{"compound": "interstitial O near the interface of amorphous HfO2 on amorphous Al2O3", "system": "5.5 Å into the amorphous Al2O3 from interface 1, bonded to 1 Al + 1 O at charge +1, bonded to 3 Al at charge -2", "method": "HSE06", "remark": "one site in one model; this method missed its lab check", "effective correlation energy U (charge 0) [eV]": 0.71}